First-principles data

ωB97M-V//PBE0-D3(BJ) predicts that the gas-phase reaction WOCl4(NH3) → WOCl4 + NH3 (remark: this method missed its lab check) has a bond dissociation enthalpy (BDE) at 298 K of 94.5 kJ/mol, a ΔGr at 298 K and 1 bar of 57 kJ/mol, a ΔGr at 500 K and 1 bar of 31 kJ/mol and a ΔGr at 700 K and 1 bar of 6 kJ/mol.